| crystal | space group | system | functional | remark | result |
|---|---|---|---|---|---|
| rutile tin dioxide | P42/mnm | Ir substitutional on Sn (Ir_Sn), lowest-energy configuration for each charge state | HSE06 | not checked against measurements | relaxation volume (charge +1, Fermi level at the valence band top) -5.3 Å³; relaxation volume (charge +1, Fermi level at the conduction band bottom) 3.5 Å³ |
| IrH(CO)4 adsorbed on Ir(111) precovered with 7.8 O per nm² | - | 1.03 nm² cell | RPBE//rev-vdW-DF2 | the same calculation in rev-vdW-DF2 missed its lab check on clean surfaces; the layer rearranges into a higher form than its reference, and a lower one may exist; an adsorbed state may be short-lived | adsorption energy (negative if bound) 0.82 eV |
| a-SiO2 terminated by OH at an areal density of 4.1 nm⁻² | - | band of the O-H stretch of hydrogen-bonded OH bonded to Si (the higher in wavenumber of 2 such; one mode per cell) at the reacting site before the step O-H* + SiMe3(OMe) → O-SiMe2(OMe)* + CH4, cell area 1.5 nm² | r2SCAN+rVV10 | such values missed their lab check in r2SCAN+rVV10; one small patch, and a learned potential made the glass | harmonic wavenumber 3609 cm-1; harmonic wavenumber with D in place of H 2627 cm-1 |
| amorphous InGa3Zn2O8 with an amorphous HfO2 overlayer | - | Hf atom (bonded to 5 O at 2.01 to 2.28 Å and 1 Hf at 3.26 Å; 2.1 Å from the defect's centre; 2.5 Å into the amorphous HfO2 from the interface) at an O vacancy (charge 0; 1.1 Å into the amorphous HfO2 from the interface) in a stack | HSE06 ΔSCF | atoms' shifts narrowly missed their lab check; one small model of the interface; the frozen core made Hf's shifts 21% too large in test molecules | core-level Hf 4f binding-energy shift (relative to the mean line inside the amorphous HfO2 without the defect) -0.72 eV |
| gas-phase ion-pair formation e⁻ + CrO2Et2 → Cr(O)Et2⁺ (rearranged) + O⁻ + e⁻ | - | - | CCSD(T)//ωB97X-D3(BJ) | not checked against measurements; some of this molecule's thresholds have a large triples correction | thermochemical threshold energy at 0 K 11.36 eV |
| the reaction Rh(CH3)(PF3)2* + H* → Rh(PF3)2* + CH4* on Rh(100) | - | - | rev-vdW-DF2 | this method missed its lab check; a bond is so stretched that an adsorbate may be little more than its pieces; the barrier may be far too high, as the path may not begin at the reactant's lowest pose | activation barrier from the separately adsorbed reactants 0.71 eV |
| initially bare α-Al2O3(0001), then modified (O replaced by 2 F: 7.3 per nm²) | - | recoil ejection of AlF from the surface, kick along the outward normal to the group AlF as a whole with ligands that it shared with its neighbours, which has 2 Al-O, 3 Al-F and 1 F-Al bonds to the surface and whose Al lies 1.30 Å below the highest atom, 1.37 nm² cell at 0 K, one trajectory after a recoil of 8.921 eV, the departing fragment being the kicked atoms with any ligands that hung on them, less any that have broken away | r2SCAN molecular dynamics | may be off, as the trajectory didn't conserve energy well | kinetic energy of the departing fragment along the normal (at 8.88 fs) 6.96 eV; kinetic energy of the departing fragment along the normal (at 19.06 fs) 4.78 eV; kinetic energy of the departing fragment along the normal (at 31.86 fs) 3.09 eV; kinetic energy of the departing fragment along the normal (at 47.88 fs) 1.88 eV; kinetic energy of the departing fragment along the normal (at 64.65 fs) 1.84 eV; kinetic energy of the departing fragment along the normal (at 84.25 fs) 1.27 eV |
| reaction Al(N(CH3)2)(Cp)* → Al(Cp)* + N(CH3)2* on Al-terminated D023-ZrAl3(110) | - | - | harmonic transition-state theory on r2SCAN+rVV10//rev-vdW-DF2 | the same calculation in rev-vdW-DF2 missed its lab check on barriers | log10 of the forward rate constant in s⁻¹ (200 °C) 4.9; log10 of the forward rate constant in s⁻¹ (300 °C) 6.4; log10 of the forward rate constant in s⁻¹ (400 °C) 7.5; log10 of the backward rate constant in s⁻¹ (300 °C, per site at unit coverages) 4.5 |
| amorphous mixed oxide of indium, gallium and zinc in the atomic proportions 1:4:1 | - | O atom (bonded to 3 Ga at 1.83 to 1.97 Å) (the higher in coupling of 2 such), defect-free, melt-quenched sample 7 | r2SCAN with semicore states | such values missed their lab check; a learned potential made the glass | quadrupole coupling C_Q of ¹⁷O 5.54 MHz |
| wurtzite GaN | P63mc | interstitial Pt, charge +1, spin 1/2, about C1 symmetry, nucleus: Ga with 4 N at 1.92 to 1.98 Å and 1 Pt at 2.65 Å, 2.65 Å from the atom with the most spin | HSE06 | the isotropic part lacks core polarization | isotropic ⁶⁹Ga hyperfine coupling a -21.7 MHz; axial ⁶⁹Ga hyperfine coupling b (A∥ = a + 2b) 0.55 MHz |
| hafnia | Pca21 | pair made of a F substitutional on O and a Zr substitutional on Hf (F_O–Zr_Hf), charge 0, spin 1/2, on the O site with 3 Hf at a mean 2.10 Å, about C1 symmetry, nucleus: Hf with 7 O at 2.05 to 2.23 Å, 3.38 Å from the atom with the most spin | HSE06 | hardly checked against measurements for such a metal; the electron may be partly the host's own; the isotropic part lacks core polarization | principal ¹⁷⁷Hf hyperfine value (smallest in size) 23.5 MHz; principal ¹⁷⁷Hf hyperfine value (middle in size) 25.6 MHz; principal ¹⁷⁷Hf hyperfine value (largest in size) 26.1 MHz |
| uncovered β-Mo2N (001) surface | - | ordered monolayer of the carboxylic acid C7H6O2 (R-COOH → RCOO* + ½ H2, R = phenyl), 3.69 × 10¹⁴ molecules/cm², 2 per cell | optB88-vdW on rev-vdW-DF2 geometries | this kind of calculation missed its lab check; r2SCAN+rVV10's magnetism here may be an artefact; such changes were mostly too negative; noisy by about 0.05 eV | change in work function on coating -0.98 eV |
| the reaction Ni(Me-amd)* + H* → Ni* + HMe-amd* on Al-terminated NiAl(100) | - | HMe-amd: N,N'-dimethylacetamidine, Me-amd: N,N'-dimethylacetamidinate | optB88-vdW//rev-vdW-DF2 | the same calculation in rev-vdW-DF2 missed its lab check | activation barrier from the separately adsorbed reactants 1.51 eV |
| aqueous cleavage of the Si-C bond of Si(OH)3-C2H5 (a cluster model of a low-k film, as made or after a plasma) by HF2⁻ | - | explicit solvation by 3 further H2O, 1 mol dm⁻³ etchant, by an associative mechanism | DLPNO-CCSD(T)/CBS//B3LYP-D4 plus ωB97M-V/SMD solvation | this method missed its lab check | Gibbs energy of the reactant complex relative to the separated reactants (25 °C) 11.4 kJ/mol; Gibbs energy of the first transition state relative to the separated reactants (Si-F forms, 25 °C) 67.4 kJ/mol; Gibbs energy of the intermediate relative to the separated reactants (adduct, 25 °C) 49.0 kJ/mol; Gibbs energy of the second transition state relative to the separated reactants (Si-C breaks and H transfer, 25 °C) 162.5 kJ/mol; Gibbs energy of the product complex relative to the separated reactants (25 °C) -101.5 kJ/mol |
| boron nitride | F-43m | pair made of an O substitutional on N and a Si substitutional on B (O_N–Si_B), charge 0, atom: B with 3 N at 1.53 to 1.75 Å and 1 Si at 2.05 Å, 2.1 Å from the defect | PBEsol ΔSCF on r2SCAN geometries | such values missed their lab check, which had only other elements | core-level B 1s binding-energy shift (relative to the perfect crystal) -1.87 eV |
| β-Ga2O3 | C2/m | Pt on Ga's site, charge 0, spin 1/2, on the Ga site with 6 O at a mean 2.00 Å, about C1 symmetry, nucleus: Ga with 6 O at 1.89 to 2.11 Å, 3.1 Å from the atom with the most spin | PBEsol on HSE06 geometries | - | quadrupole coupling eQVzz/h of ⁶⁹Ga -10.4 MHz; net spin on the atom (in its Voronoi cell) 0.001 electrons |
| the reaction CH3CHO* → CH3CO* + H* on Pt(111) | - | - | RPBE//rev-vdW-DF2 | - | energy of the transition state relative to the gas-phase reactant 0.47 eV |
| non-crystalline In-Ga oxide of metal composition In:Ga = 2:1 | - | O atom (bonded to 3 In at 2.07 Å), defect-free, melt-quenched sample 6 | r2SCAN with semicore states | such values missed their lab check; a learned potential made the glass | quadrupole coupling C_Q of ¹⁷O 5.83 MHz |
| atomic F adsorbed as a layer on the Si- and Ti-terminated (210) face of TiSi | - | axes b < c < a, 5.1 F atoms/nm² | r2SCAN+rVV10 on rescaled rev-vdW-DF2 geometries | the same calculation in rev-vdW-DF2 missed its lab check on pure metals | mean adsorption energy per F atom (F taken from gaseous HF minus ½ H2, negative if exothermic) -1.33 eV |
| β-ZrF4 (100) facet | - | reaction Zr(OH)2* + F* + H2O(g) → Zr(OH)3* + HF(g) at a top Zr atom (originally bonded to 6 F), 1.54 nm² surface cell | rev-vdW-DF2//r2SCAN+rVV10 | not checked against measurements | reaction energy of the ligand's uptake 0.38 eV |
| Ru(Me-amd)2(CO)2 adsorbed on Ru(10-15) precovered with 23.6 B per nm² | - | 1.69 nm² cell, Me-amd: N,N'-dimethylacetamidinate | r2SCAN+rVV10//rev-vdW-DF2 | the same calculation in rev-vdW-DF2 missed its lab check on clean surfaces; the search may have missed a lower arrangement of the layer | adsorption energy (negative if bound) -3.63 eV |
| wurtzite aluminum nitride | P63mc | pair made of a B substitutional on Al and a N vacancy (B_Al–V_N), charge +2, spin 1/2, about Cs symmetry, nucleus: B with 3 N at 1.52 to 1.53 Å, part of the defect, 3.68 Å from the atom with the most spin | DD-PBE0 on HSE06 geometries | - | isotropic ¹¹B hyperfine coupling a -0.40 MHz; axial ¹¹B hyperfine coupling b (A∥ = a + 2b) 0.81 MHz; quadrupole coupling eQVzz/h of ¹¹B 3.68 MHz; net spin on the atom (in its Voronoi cell) 0.038 electrons |
| SiH2I2* dissociation into SiH2I* and I* on Si-terminated Mo3Si(110) with 8.9 preadsorbed Cl atoms per nm² | - | surface cell area 1.35 nm² | harmonic transition-state theory on rev-vdW-DF2 | this method missed its lab check on clean surfaces' barriers; the layer rearranges into a higher form than its reference, and a lower one may exist | log10 of the backward rate constant in s⁻¹ (300 °C, per site at unit coverages) -0.1; log10 of the reaction probability per collision from the gas (300 °C, if the layer doesn't block it) -27.3 |
| Al7 B1 N8 | Cm | Sr substitutional on B (Sr_B), chemically ordered alloy, elemental reservoirs (Δμi = 0 for all species) | HSE06 | not checked against measurements | formation energy with Fermi level in mid gap 0.49 eV; most stable charge with Fermi level in mid gap -1 e; formation energy with Fermi level at valence band top (charge +1) 1.79 eV; formation energy with Fermi level at valence band top (charge 0) 2.38 eV; formation energy with Fermi level at valence band top (charge -1) 3.01 eV |
| the gas-phase ion-pair formation e⁻ + MgCl(NMe2) → MgCl⁻ + NMe2⁺ (rearranged) + e⁻ | - | - | PBE0-D3(BJ)//ωB97X-D3(BJ) | not checked against measurements | thermochemical threshold energy at 0 K 7.00 eV |
| Si22C22O33H66 model of organosilicate glass (SiCOH) with a methyl-to-silicon ratio of 1 | - | reaction Si-CH3 + CH3OH → Si-OCH3 + CH4 of one molecule with one Si-CH3 bond, single typical site: bond length 1.86 Å, Si under attack with 2 O and 2 C neighbors, departing C with 3 H and 1 Si neighbors and angles to the bond of 110°, 111° and 112° | transition-state theory on r2SCAN+rVV10 | not checked against measurements; the glass is a bond-switching model; may be several orders of magnitude too high; no tunnelling or back reaction | log10 of the rate constant in s⁻¹ (once the molecule is beside the bond, 25 °C) -23.4; log10 of the rate per bond in s⁻¹ (in equilibrium with the gas at 1 bar, 25 °C) -27.8 |
| palladium silicide | P-62m | Sn interstitial defect (Sn_i) | RPBE on r2SCAN geometries | not checked against measurements; a lower, disordered structure isn't counted | solution energy (against bulk Sn) 0.51 eV |
| Pca2₁ ZrO2 with La on 6.25% and Ta on 6.25% of the cation sites | - | biaxially strained (+2%) (001) film, single Zr28La2Ta2O64 SQS, coherent polarization reversal, O-crossing path through Pbcm (cation planes traversed) | PBEsol | not checked against measurements | switching barrier 139.7 meV per formula unit; energy of the reversed state relative to the start, with the dopants left in place -1.2 meV per formula unit; spontaneous polarization (half the charge switched along c) 71.4 μC/cm² |
| aqueous reaction between HF and Si(OH)3-CH2SiH3 (a cluster analogue of SiC or SiCO) that breaks the Si–C linkage | - | reactants plus 6 explicit H2O, etchant conc. 1 M, dissociative mechanism | r2SCAN-D4/SMD//B3LYP-D4 | this method missed its lab check; the change with temperature is unreliable | log10 of the Eyring rate per bond in s⁻¹ (80 °C, 1 mol/L of etchant) -9.2 |
| vanadium nitride | Fm-3m | under uniaxial tension along [100], all other stress components relaxed | RPBE | not checked against measurements; in r2SCAN the structure is unstable, or nearly so, even before it's strained; earlier instabilities weren't tested | engineering tensile strain at the peak stress 15 % |
| 4H-SiC | P63mc | As on Si's site next to Be on Si's site, 4H polytype, charge 0, spin 1/2, on the hexagonal site of Si and the quasi-cubic site of Si, about C1 symmetry, nucleus: Si with 4 C at 1.86 to 1.90 Å, 1.86 Å from the atom with the most spin, the highest in isotropic coupling's size of 3 such | HSE06 | the isotropic part lacks core polarization | principal ²⁹Si hyperfine value (smallest in size) 26.8 MHz; principal ²⁹Si hyperfine value (middle in size) 28.9 MHz; principal ²⁹Si hyperfine value (largest in size) 30.7 MHz |
| rutile TiO2 | P42/mnm | Ga on Ti's site next to a vacancy of O, charge 0, spin 1/2, about C1 symmetry, nucleus: Ti with 6 O at 2.00 to 2.02 Å, with the most spin | PBEsol on HSE06 geometries | hardly checked against measurements for such a metal; the defect's images may have set the spin's place; much of the isotropic part may be the PAW potential's error; the orbital term is left out, and may be large | isotropic ⁴⁷Ti hyperfine coupling a 11.7 MHz |